Task: estimate the DD-PBE0 on HSE06 geometries result for Au(Si) in alpha-quartz SiO2 (charge 0, spin 1/2, about C1 symmetry, nucleus: O with 1 Si at 1.65 Å and 1 Au at 1.88 Å, with the most spin).
Answer: isotropic ¹⁷O HFCC -16.0 MHz, anisotropic ¹⁷O hyperfine coupling constant b (A∥ = a + 2b) -65.0 MHz and N↑ − N↓ in the atom's Voronoi cell 0.359 electrons

Q: What does DD-PBE0 on HSE06 geometries give for F on O's site next to N on O's site in monoclinic HfO2 (P21/c) (charge +1, spin 1/2, on the O site with 3 Hf at a mean 2.08 Å and the O site with 3 Hf at a mean 2.08 Å, about C1 symmetry, nucleus: O with 3 Hf at 2.03 to 2.15 Å, 2.72 Å from the atom with the most spin) (remark: this charge is never the stable one)?
A: The isotropic ¹⁷O HFCC is -15.2 MHz, the anisotropic ¹⁷O hyperfine coupling constant b (A∥ = a + 2b) is -7.37 MHz, the oxygen-17 quadrupole coupling constant (QCC) is 0.97 MHz and the N↑ − N↓ in the atom's Voronoi cell is 0.044 electrons.